Simulation summary

Crystal; Case; Method; Remark; Result
F_Se–V_Se complex with both defects in the same Se plane of free-standing monolayer 2H-WSe2; -; HSE06 hybrid DFT; "the same atoms are lower as another defect; not checked against measurements"; E_f(q = 0), F2 gas and solid Se references 2.62 eV
reaction Ti(N(CH3)2)(Cp)* → Ti(N(CH3)2)* + (Cp)* on Al-terminated Al3Ti(110); -; optB88-vdW//rev-vdW-DF2; "this method puts whole depositions too far uphill; the program warned about an electronic state"; ΔE_rxn (species adsorbed separately) 1.54 eV
a bilayer of H-MoSTe (S-Mo-Te from the bottom) on MoSe2 in AbA BcB stacking; sites lettered from the bottom, anions in capitals, strained to a common lattice; rev-vdW-DF2 with spin-orbit coupling; not checked against measurements; "valence-band maximum (VBM) at Γ vs. vacuum above the slab -3.905 eV; fraction of the VBM state localized on layer 1 from the bottom 52 %; fraction of the VBM state localized on layer 2 from the bottom 48 %; conduction band edge at a fraction 0.56 of the path from Γ to K with respect to the vacuum level above the slab -3.529 eV; wavefunction weight on layer 1 from the bottom at the conduction band edge Ec 4 %; wavefunction weight on layer 2 from the bottom at the conduction band edge Ec 96 %"
aqueous cleavage of the Sb-O bond of Sb(OH)2-OSb(OH)2 (a cluster model of the native oxide of a III-V compound of Sb) by HF; 3 extra explicit H2O, [etchant] = 1 M, associative pathway; ωB97M-V/C-PCM//B3LYP-D4; "this method missed its lab check; the change with temperature is unreliable"; log10(k_Eyring/s⁻¹) per bond at 80 °C with 1 mol/L etchant 6.6
gas-phase dissociative ionization e⁻ + Si(nPr)F3 → Si(nPr)F2⁺ + F + 2 e⁻; -; B2GP-PLYP-D3(BJ)//ωB97X-D3(BJ); not checked against measurements; thermochemical reaction threshold ΔE(0 K) 14.17 eV
solid-state Fe(PH3)(CO)4; molecular crystal, space group Cc, 2 formula units per primitive cell; PBE0-D4//rev-vdW-DF2; "the same calculation in rev-vdW-DF2 missed its lab check on differences between like compounds; melting and decomposition are ignored; this method overstates metal-organics' vapor pressures, on average over tenfold"; "decadic logarithm of the saturation pressure p_sat in Pa at -50 °C -1.9; decadic logarithm of the saturation pressure p_sat in Pa at 0 °C 1.3; decadic logarithm of the saturation pressure p_sat in Pa at 25 °C 2.5; decadic logarithm of the saturation pressure p_sat in Pa at 50 °C 3.5; T_sub(P_vap = 1 Torr) 289 K"
an O vacancy with added 2 F near the interface of amorphous HfO2 on amorphous In2O3; 1.3 Å into the amorphous In2O3 from interface 1; HSE06 hybrid DFT; "one site in one model; a nearby site is lower; a lower state of another sort isn't counted; a lower structure may be missing; not checked against measurements"; "BE (positive if bound) vs. 2 separate interstitial F 5.8 Å into a-In2O3, EF set at the a-In2O3 VBM -4.09 eV; E_bind (>0 if bound) with respect to 2 separate F_i at 5.8 Å inside a-In2O3, EF at the a-In2O3 mid-gap -0.01 eV; E_bind (>0 if bound) with respect to 2 separate F_i at 5.8 Å inside a-In2O3, EF at the a-In2O3 conduction-band minimum 1.21 eV"
amorphous Al2O3 with 7.2 OH per 100 Å² of surface; "MoCl5 adsorbed on a full inhibitor layer of (dimethylamino)trimethylsilane (bound by SiMe3(NMe2) + H* → SiC3H9* + C2H7N; 2.7 per nm²), less one molecule per cell,, cell footprint 1.11 nm²"; optB88-vdW//r2SCAN+rVV10; "not checked against measurements; one patch of a glass that a learned potential made; the slab has a lower form"; E_ads of the molecule (negative = bound) -1.56 eV
C14 ScRu2; structure optimized with r2SCAN; GGA-PBEsol; -; Fermi velocity averaged over the Fermi surface 3.26 ×10⁵ m/s
oxygen at the coincidence-lattice interface of molybdenum (110) with the (0001) face of β-phase Si3N4; Γ = 1/1.05 atoms/nm², 15:2 interface supercell, twisted by 19.5°, Si3N4 lattice strained 3.6% and 1.5%; RPBE; "the same calculation in r2SCAN missed its lab check; an idealized interface, with no sites tried inside the Si3N4; the fracture surfaces are metastable"; effect of solute on work of separation, per solute atom, Rice-Wang (positive = cohesion-enhancing, negative = embrittling), Mo-side fracture surface carrying the solute -1.38 eV
rutile-structured TiO2 with 2 aluminum substituted for titanium and 1 missing oxygen atom per 16 formula units; lowest arrangement found, (110) film strained 50% of the way to the lattice of IrO2, space group Cm, the ideal rutile cell's axes a ≤ b, single domain at 0 K and fixed strain; GGA-PBEsol; "the same calculation in r2SCAN+rVV10 missed its lab check; the rutile cell can't hold a distortion that may lower it; for one orientation of the dopants; the cell is polar, so this may be a frozen ferroelectric's response; undoped rutile TiO2 comes out much too soft"; "isotropic average of the static dielectric tensor 77.1; static out-of-plane permittivity 66.5; static relative permittivity along the a axis 73.0; static dielectric constant along b 73.0; c-axis static dielectric constant 85.2"
non-crystalline In–Ga–Zn oxide with [In]:[Ga]:[Zn] = 1:2:1; O atom (bonded to 1 In and 3 Ga at 1.87 to 2.18 Å), quenched structure 2, no defects; HSE06 on r2SCAN geometries; "such values missed their lab check; a learned potential made the glass"; oxygen-17 quadrupolar coupling C_Q -3.43 MHz
SiF2 adsorbed on the Si/Ti-terminated Ti5Si3(0001) surface; -; r2SCAN+rVV10//rev-vdW-DF2; "the same calculation in rev-vdW-DF2 missed its lab check; run without spin, with rev-vdW-DF2's change with spin added; the program warned about an electronic state"; "adsorption energy (negative values indicate binding) -3.06 eV; ΔEf (vs. HF(g), SiH4(g), H2(g)) -3.91 eV"
cyclic CH(SiH3)CHCHCHCH adsorbed on the Si-terminated TiSi(210) surface (lattice parameters b < c < a); -; detailed balance with unit sticking on r2SCAN+rVV10//rev-vdW-DF2; the same calculation in rev-vdW-DF2 missed its lab check on binding energies; "log10 of the thermal desorption rate constant k_des in s⁻¹ at 200 °C 0.1; log10 of the thermal desorption rate constant k_des in s⁻¹ at 300 °C 3.3; log10 of the thermal desorption rate constant k_des in s⁻¹ at 400 °C 5.5"
amorphous InGaZnO4; "Zn atom (with a share of the trapped electrons; neighbours O at 1.91 and 1.93 Å; nearest metal In at 2.62 Å; 4.95 Å from the defect) at interstitial H (charge -1; as a hydroxyl; nearest metals In at 2.6 Å, Zn at 2.6 Å, Ga at 2.7 Å, Ga at 2.8 Å and In at 3.0 Å)"; HSE06 on r2SCAN geometries; "such values missed their lab check; a learned potential made the glass; metals trap two of the electrons, and in HSE06 such forms are almost never as stable as charge +1; includes a lasting rearrangement of the glass"; "nuclear quadrupole coupling constant C_Q of ⁶⁷Zn 41.6 MHz; quadrupolar asymmetry 0.16"
substrate-free HfO2 film 6 cation layers thick, cut parallel to the (-111) plane of the monoclinic P21/c crystal; bare slab, 2 La_Hf + 1 V_O per 44 Å² cell, La in the 2nd cation layer; r2SCAN+rVV10; not checked against measurements; "solution energy (hexagonal La2O3 consumed, monoclinic HfO2 formed) 0.840 eV per La; vacuum-level offset of the doped film minus that of the undoped film (dopant-side face relative to the opposite face) -0.83 eV"